Computed values

Ca4H6BrCl in C2/m | LDA (remark: doubtful: it includes the strain energy of another functional's geometry) | formation energy referenced to the P3̄m1 phases of Ca₂H₃Br and Ca₂H₃Cl 3.097 meV/atom